Calculated properties

SnCrRbCl₆ [P312, No. 149]; r2SCAN+U+rVV10; ab-plane effective electron mass 18 m₀; electron m* (∥ c) 15 m₀
GaK₃F₆ [P2₁/c, No. 14]; r2SCAN; electron m* at 25° relative to the a–b plane normal 0.57 m₀; electron effective mass perpendicular to that direction 0.56 m₀
C₈H₂₄Cl₂N₄ [P2₁/c, No. 14]; r2SCAN+rVV10; effective electron mass at 13° to the [101] direction 1.0 m₀; effective electron mass at 23° to the [10−1] direction 1.5 m₀; m_e* along b 3.0 m₀
MnCa₃N₃ [P6₃/m, No. 176]; r2SCAN; ab-plane effective electron mass 2.6 m₀; electron m* (∥ c) 1.9 m₀